Calculated properties

With r2SCAN+rVV10, we obtain for an Al atom (bonded to 4 Co of the surface) of the adsorbed product of the step AlMe* → Al* + Me* (earlier: AlMe3 monomer dissociates at its bond to Me, then the fragment gives Me to the face) on adsorbate-free Co(0001) (1.19 nm⁻² coverage) (remark: the product may have lower forms) a minimum adsorbate–substrate bond length d(Al–Co) of 2.32 Å, a maximum Al–Co bond distance to the substrate of 2.86 Å and a z − z(top heavy atom of the adsorbate-free surface) of 1.9 Å.
Calculations on the La–La complex (La(Zr)–La(Zr)) in ZrSiO4 (zirconium(IV) silicate) (I41/amd) (charge +2, spin 2, about C2 symmetry, nucleus: O with 1 Si at 1.66 Å, 1 Zr at 2.15 Å and 1 La at 2.73 Å, 5.14 Å from the atom with the most spin, mean of 2 alike) with DD-PBE0 on HSE06 geometries (remark: the defect's images may have set the spin's place) yield an isotropic ¹⁷O hyperfine constant A_iso of -16.1 MHz, an anisotropic part b of the ¹⁷O hyperfine interaction (A∥ = a_iso + 2b) of -20.5 MHz, an electric quadrupole interaction constant eQV_zz/h of O-17 of -8.35 MHz and a ∫(ρ↑ − ρ↓) dV over the atom's Voronoi cell of 0.506 electrons.
With r2SCAN on HSE06 geometries, we obtain for a Ti interstitial in Ge (germanium) (at the measured lattice, charge +2, spin 1, about C3v symmetry, nucleus: Ge with 4 Ge at 2.44 to 2.45 Å, 5.02 Å from the atom with the most spin, mean of 3 alike) (remark: a mean over unlike nuclei or directions) a ∫(ρ↑ − ρ↓) dV over the atom's Voronoi cell of 0.007 electrons.
With PBEsol at r2SCAN's lattice, we obtain for C on O's site next to a vacancy of O in HfO2 (Pca21) (charge -2, at a 4-fold site of O, C1 symmetry, local vibrational mode: the only one) (remark: its lab check passed, but had no case like this; may lie within the host's longitudinal optical band) a ν_harm of 811 cm^-1.
Calculations on a vacuum-separated HfO2 (100) slab containing 6 cation planes and constructed from the non-centrosymmetric orthorhombic structure (space group Pca2_1) (polar axis c, bare 1×2 supercell (51 Å²), 1 Nb_Hf and 1 N_O in the outermost cation layer) with r2SCAN on r2SCAN+rVV10 geometries (remark: not checked against measurements; the doped film is only metastable) yield a Nb solution energy with monoclinic NbON as source and monoclinic HfO2 as sink of -0.359 eV per Nb and a doping-induced change in the vacuum level difference (dopant-side surface minus opposite surface) of -0.28 eV.
Calculations on a stepped Au(100) surface with a single Ru adatom at a close-packed step with DFT (PBEsol) (remark: the same calculation in r2SCAN+rVV10 missed its lab check on metal adatoms; the adatom is metastable, as it's lower once it enters or rearranges the surface) yield an adatom adsorption energy at the lower step edge, referenced to the isolated atom (negative if bound) of -4.758 eV.
With TASK on r2SCAN geometries, we obtain for InSb (F-43m) with Se on 3.12% of the Sb sites (4.5×10²⁰ cm⁻³) (periodic array of neutral dopants, at the undoped r2SCAN+rVV10 lattice, no spin-orbit coupling) (remark: the same calculation in HSE06 missed its lab check) a theoretical host band gap change from the same number of free electrons alone (jellium countercharge, no dopant atoms) of -0.009 eV.
With optB86b-vdW, we obtain for monolayer SnS2 on a polar monolayer of α-In2Se3-type Al2Se3 (1×1 on 1×1 cells, the polar layer strained to fit, the polar layer's dipole towards SnS2, which lies on its fourfold side) (remark: not checked against measurements; rough, as the gap is nearly or fully closed; a negative gap means that bands overlap) a theoretical bandgap of -0.01 eV.
With RPBE ΔSCF on r2SCAN+rVV10 geometries, we obtain for a C atom (in C5H4; bonded to H and 2 C, and to Ir of the surface; C-C 1.42 to 1.48 Å, C-surface Ir 2.32 Å; one of 2 alike) of the adsorbed product of the step C5H5* → C5H4* + H* (earlier: Cp is adsorbed alone) on adsorbate-free Ir(111) (0.98 nm⁻² coverage) (remark: its lab check passed, but had no case like this; the product may have lower forms) an EB(C 1s) (EF = 0, calibrated to one experimental line) of 284.22 eV.
Calculations on the reaction Ru(hfac)2(CO)2(g) + 6 (CH3)2NNH2(g) → Ru(s) + 6 CH3NCH2(g) + 6 HCN(g) + 6 CO(g) + H2(g) + 12 HF(g) (hfac: hexafluoroacetylacetonate) with rev-vdW-DF2 (remark: this method missed its lab check, putting depositions too far uphill) yield a reaction energy without zero-point or thermal corrections of 10.98 eV, a free energy of reaction, ΔGr, at 200 °C and a partial pressure of 1 bar for each gas of -9.42 eV, a free energy of reaction, ΔGr, at 300 °C and a partial pressure of 1 bar for each gas of -13.19 eV and a free energy of reaction, ΔGr, at 400 °C and a partial pressure of 1 bar for each gas of -16.97 eV.
Calculations on GaAlAs2 (P-4m2) doped with carbon to 6.8×10²⁰ cm⁻³ (3.12% of the arsenic sites) (non-SOC calculation, ordered alloy host at its undoped r2SCAN lattice constants, periodic neutral impurity array) with LAK on r2SCAN geometries (remark: not checked against measurements) yield a scattering potential of the dopant for valence band holes (product of cell volume and r.m.s. matrix element, wave vector change 0.55 Å⁻¹, 0.21 eV from the band edge) of 54 eV Å³.
With optB86b-vdW on r2SCAN geometries, we obtain for vacancy-assisted Ag migration in V2N (divanadium nitride) (P-31m) (replacing vanadium, with a vanadium-site vacancy as its partner) (remark: not checked against measurements; activation energies built on it missed their lab check) a migration energy for three-dimensional diffusion of 2.74 eV and a highest transition-state energy among the impurity hops, referenced to the ground-state impurity–vacancy complex of 1.42 eV.
Calculations on a random distribution of Ni on the Ta sublattice of Ta (elemental tantalum) (Im-3m) (concentration of 3.0 per 100 host sites) with LDA on PBEsol geometries yield a density of states at the Fermi level of 1.1 states/(eV atom).
With PBEsol ΔSCF on HSE06 geometries, we obtain for an In atom (bonded to 4 O at 2.08 to 2.14 Å and 1 Cl at 2.57 Å; bonded to the added Cl; 0.6 Å into the amorphous InGaZnO4 from the interface) at an O vacancy with added Cl (charge +1; 1.5 Å into the amorphous InGaZnO4 from the interface) in a stack of a-SiO2/a-InGaZnO4 stack (remark: atoms' shifts narrowly missed their lab check; one small model of the interface; a final state kept from drawing electrons into an empty level) a ΔEB(In 3d) relative to the same atom in the defect-free system of 0.74 eV, an initial-state term of ΔEB(In 3d) relative to the same atom in the defect-free model of 0.84 eV and a core-hole screening contribution to the In 3d shift with respect to the same atom in the absence of the defect of -0.10 eV.
Calculations on a C atom (in C5H7NiO2; bonded to 3 H and C; one of 2 alike) of the adsorbed product of the step O-H* + Ni(acac)2 → O-Ni(acac)* + Hacac on α-cristobalite SiO2(101) surface with 4.9 single silanol groups per nm² (0.61 nm⁻² coverage) with r2SCAN on r2SCAN+rVV10 geometries (remark: the product may have lower forms) yield a ground-state Bader charge of C of -0.03 e, a C Bader charge (core-hole state, incl. hole charge) of -1.13 e, a change in adsorbate Bader electron population from the ground state to the core-hole state (overestimates electron transfer) of 0.09 and a spread of the C 1s initial-state shifts across like atoms (highest minus lowest) of 0.07 eV.
Calculations on gaseous TaOCl2 (name: dichlorooxotantalum) with binary-encounter-Bethe (BEB) theory on G0W0 levels//ωB97X-D3(BJ) (remark: not checked against measurements) yield a peak total electron-impact ionisation cross-section of 12.5 Å² and an electron energy E_max at peak ionization cross section of 74 eV.
Calculations on the reaction 2 N(surface) + 3 H2O(g) → 3 O(surface) + 2 NH3(g) on rearranged bare β-phase Si3N4(0001) after 1.3 replacements per nm² of 2 N by 3 O (lateral cell area of 1.50 nm²) with r2SCAN+rVV10 (remark: not checked against measurements; a rebuilt layer, which a real surface needn't reach; its edge-sharing tetrahedra may be unusually reactive) yield an average reaction energy from zero to this coverage of -6.10 eV and a mean reaction energy between 0.7 nm⁻² and this coverage of -7.02 eV.
Calculations on a metal with a share of the trapped electrons at an O vacancy holding one H (charge -1; with two electrons trapped on metals) in a-InGaO (In:Ga = 1:5) with LAK on r2SCAN geometries (remark: such values missed their lab check, which had only other elements; a learned potential made the glass; some sites may ionize in a larger cell; some sites include a lasting rearrangement of the glass; most sites are probably less stable than at charge +1) yield an average absolute ¹¹⁵In quadrupole coupling constant C_Q over 13 sites occupied by In of 322 MHz, a minimum magnitude of the ¹¹⁵In quadrupolar coupling constant C_Q over 13 In sites of 128 MHz, a ¹¹⁵In quadrupole coupling e²qQ/h (C_Q), largest magnitude among 13 sites occupied by In of 469 MHz and a SD (1σ) of abs(C_Q) for ¹¹⁵In over 13 In sites of 82 MHz.
Calculations on O on As's site next to a vacancy of As in zinc-blende GaAs (F-43m) (net spin 0 μB at charge +2 and 1 μB at charge +1, in a metastable form at charge +2) with DD-r2SCAN (remark: one charge is never the lowest (negative U); such values missed their lab check) yield a vertical PL energy, conduction band electron captured by the defect at q = +2 of 0.53 eV and a vertical optical ionization energy, hole to the valence band, initial charge state +2 of 0.82 eV.
With DFT (r2SCAN), we obtain for a Ga atom (bonded to 5 O at 1.85 to 2.11 Å) in a-GaZnO (Ga:Zn = 2:1) (undefected host, quenched structure no. 5) (remark: such values missed their lab check; a learned potential made the glass) a C_Q(⁷¹Ga) of -20.9 MHz and an EFG tensor asymmetry of 0.42.
Calculations on the aqueous cleavage of the Si-Si bond of SiF3-SiH2PH2 (a cluster model of phosphorus-doped silicon) by F⁻ (with 3 extra explicit water molecules and 1 M etchant, via an associative route) with ωB97M-V/SMD//B3LYP-D4 (remark: this method missed its lab check) yield a ΔG‡ at 25 °C (maximum rise in G from the reactants or any prior minimum) of 67.5 kJ mol⁻¹, a base-10 logarithm of the per-bond Eyring rate in s⁻¹ at 25 °C and an etchant concentration of 1 mol L⁻¹ of 1.0 and a dilute-limit log k at 25 °C (k = second-order Eyring rate constant per bond in M⁻¹ s⁻¹) of 5.1.
With r2SCAN on r2SCAN+rVV10 geometries, we obtain for a C atom (bonded to H, 2 C and Ru, and to W of the surface) of intact adsorbed Ru(EtCp)2 on bare W(110) (coverage 0.88 per nm²) (remark: partly dissociated, with a bond stretched by over 18%) a ground-state Bader charge of C of -0.33 e, a C Bader charge (core-hole state, incl. hole charge) of -1.08 e and a change in adsorbate Bader electron population from the ground state to the core-hole state (overestimates electron transfer) of 0.87.
With rev-vdW-DF2//r2SCAN+rVV10, we obtain for the etch step (*Ge)SiCl3 + *Si-Cl → *Ge-*Si + SiCl4(g), where the two that stay were already bonded before the step (SiCl4 leaving, with a neighbour's Cl; once the site has reacted with 2 Cl2; Ge in place of two of the site's Si neighbours) on Si(100)-(2×1):Cl with one Cl on each dimer atom (lateral cell area of 1.18 nm²) (remark: not checked against measurements; includes the strain of a crowded layer) a reaction energy to the adsorbed products, before desorption of -0.82 eV.
With HSE06 on r2SCAN geometries, we obtain for an O atom (bonded to 1 In and 2 Zn at 1.89 to 2.14 Å) in amorphous 2:1:3 indium-gallium-zinc oxide (undefected host, quenched structure no. 4) (remark: such values missed their lab check; a learned potential made the glass) a NQCC C_Q for ¹⁷O of 3.58 MHz.
With DFT (r2SCAN), we obtain for Ga2O3 (gallia) (C2/m) (prototype: β-Ga2O3, cell: b < c < a, beta = 104°, uniaxial strain ⊥ (010), lateral cell vectors fixed) a stiffness of the softest long-wavelength acoustic mode at a tensile strain of 6% of 2.1 GPa.
With r2SCAN on HSE06 geometries, we obtain for the C–Si complex (C(O)–Si(Al)) in corundum (aluminium oxide) (charge 0, spin 1/2, about C1 symmetry, nucleus: Al with 5 O at 1.87 to 2.05 Å and 1 C at 2.04 Å, 2.04 Å from the atom with the most spin) (remark: the isotropic part lacks core polarization) an isotropic ²⁷Al HFCC of 61.5 MHz and an axial part b of the aluminum-27 hyperfine interaction (A∥ = A_iso + 2b) of 7.02 MHz.
With PBEsol on r2SCAN geometries, we obtain for a Sb atom occupying an Al lattice site in Al1 N2 Ti1 (I41/amd) (atomically ordered alloy) (remark: not checked against measurements) a heat of solution of antimony (references: bulk Sb and bulk Al) of 7.04 eV.
With HSE06 on r2SCAN geometries, we obtain for a Ga atom (bonded to 5 O; to 4 O without the defect; 2.42 Å from the defect) at interstitial H (charge +1; as a hydroxyl; nearest metals Ga at 2.4 Å, In at 2.6 Å, Ga at 3.1 Å, Ga at 3.2 Å and In at 3.2 Å) in a-InGaO (In:Ga = 1:2) (remark: such values missed their lab check; a learned potential made the glass; includes a lasting rearrangement of the glass) a C_Q(⁷¹Ga) of -12.4 MHz.
Calculations on Al(CH2CHCH2)Cl_ads → Al(CH2CHCH2)_ads + Cl_ads on aluminum-terminated Ni2Al3(10-11) with optB88-vdW//rev-vdW-DF2 (remark: the same calculation in rev-vdW-DF2 missed its lab check) yield an activation energy from the adsorbed reactant of 0.22 eV.
Calculations on the reaction Si-Si + HCl → Si-Cl + H-Si of one molecule with one Si-Si bond in amorphous hydrogenated silicon-rich nitride (SiN:H) with 13 atomic percent hydrogen (simulation cell Si52N56H16) (at one 2.43 Å bond picked for a low transition state, with the attacked Si bonded to 3 N and 1 Si, and the leaving Si to 1 H, 2 N and 1 Si at angles of 106°, 110° and 117° to the bond, in the product) with r2SCAN+rVV10 (remark: the glass is a bond-switching model; other bonds change too; the attacked bond doesn't fully break) yield a Bader charge on the attacked Si atom of 3.02 e, a Bader effective charge of the departing Si atom of 2.91 e, a net atomic charge of the molecule's Cl from Bader analysis of -0.76 e and a partial charge (Bader) on the transferred H of -0.75 e.
With DFT (r2SCAN), we obtain for an Be atom dissolved interstitially in amorphous Ru80P20 (relaxed from the largest voids, site-averaged) (remark: a learned potential made the glass) an atomic magnetic moment of Be at the saddle of the minimum-barrier hop of 0 μ_B and a distance from Be to its nearest atom at the easiest hop's saddle of 2.14 Å.
Calculations on a Nb atom occupying a Ta lattice site in N5 Ta4 (I4/m) with DFT (r2SCAN) (remark: not checked against measurements) yield a heat of solution of niobium (references: bulk Nb and bulk Ta) of -0.04 eV.